Computed values

DFT (PBEsol) run on Pd7Zn (space group Fm-3m) finished: cell volume per atom = 14.4 Å³ per atom
AM05 run on Cu2CdSnS2Te2 (space group Fmm2), at 2 GPa finished: calculated E_gap = 0.00 eV